DFT results

Q: What does G0W0 with the Bethe-Salpeter equation (from r2SCAN) give for tetragonal Ca2F5ILi2 (P4/nmm)?
A: The lowest direct exciton energy (G0W0+BSE) is 6.39 eV and the calculated Eb of the optical-gap exciton is 0.73 eV.

Q: What does r²SCAN give for tetragonal GaNi4Si7 (I4_1/a)?
A: The volume is 13 Å3/atom.

Q: What does HSE06 give for monoclinic CdFH2InO3 (Cm)?
A: The calculated lowest direct bandgap is 2.81 eV.

Q: What does r2SCAN+rVV10 give for trigonal Co4CuPd2Te12 (P-31m)?
A: The volume is 22 Å3/atom.

Q: What does r²SCAN give for rhombohedral ordered Na0.5Li0.5La2CoO6 (R-3)?
A: The net spin moment is 0.2 μ_B/atom.

Task: estimate the r2SCAN+rVV10 result for orthorhombic BiK7Te2 (Immm).
Answer: net spin moment 0.0 μ_B/atom

Q: What does HSE06 give for CsGaAs4 (Pnma)?
A: The calculated lowest direct bandgap is 0.84 eV.

Task: estimate the r²SCAN result for monoclinic Al4CO4 (Cc).
Answer: mass per unit volume 2.87 g cm⁻³, energy relative to competing phases 21 meV atom⁻¹ and energy of cohesion 6.19 eV atom⁻¹